GGA-PBEsol gives AlB3N4 (space group P-4m2) (at 6 GPa) a volume of 6.8 A^3/atom. GGA-PBEsol gives CuLaO2 (space group P63/mmc) a bulk modulus B_0 of 110 GPa. Experiment gives CuLaO2 (delafossite, rhombohedral, R-3m) a bulk modulus of 154 GPa (powder, high-pressure XRD).